Crystal, Space group, Method, Formation energy per atom [eV atom⁻¹]
LaLi2BC2, I4/mmm, r²SCAN, -0.22
HgCaK2F6, R3, r²SCAN, -2.91
Zr8Hf4C8S5, R3m, r²SCAN, -1.34
Ag2CdSiTe3Se, Cm, HSE06+D3, -0.23
LiSr2TcO6, I4/m, r²SCAN, -2.39
Ba7Sr16CdFe16N32, P1, r²SCAN, -0.63
MgPr6Cs2Br20, Fm-3m, r2SCAN+rVV10, -2.03
Ir2B, Pnnm, r²SCAN, -0.07